DFT results

monoclinic InAu₂Sb (space group Pm, monoclinic) was studied in MACE-MPA-0 (machine-learned potential) (remark: without LO-TO splitting), where its highest-frequency Γ mode without LO–TO splitting equals 125 cm-1.
Within DFT (r2SCAN), orthorhombic RuAl₇ (space group Cmmm, orthorhombic) (remark: without LO-TO splitting) is found to have a highest-frequency Γ mode without LO–TO splitting of 381 cm-1.
trigonal Zr₂Se (space group P3̄m1, trigonal) was studied in GFN1-xTB (tight binding) (remark: without LO-TO splitting), where its highest-frequency Γ mode without LO–TO splitting equals 151 cm-1.
Within DFT (PBEsol), tetragonal CaPdAgSi₂ (space group I4̄m2, tetragonal) (remark: without LO-TO splitting) is found to have a highest-frequency Γ mode without LO–TO splitting of 421 cm-1.